Sc₃Hf₄Zr₄ in Immm, (110) surface plane, 7.7 Å thick by r2SCAN meta-GGA => computed electronic band gap 0.00 eV
NpCu₂Ge₂ in I4/mmm, (100) surface plane, 4.0 Å thick by HSE06 hybrid DFT => computed electronic band gap 0.00 eV
TiSiSb in P4/nmm, (100) surface plane, 7.2 Å thick by HSE06 hybrid DFT => computed electronic band gap 0.00 eV
Sr2HfBiO6 in P21/c, (010) surface, 6.0 Å film by HSE06 hybrid DFT (remark: doubtful: a missing or small moment may come from starting with too little spin, or none) => computed electronic band gap 0.00 eV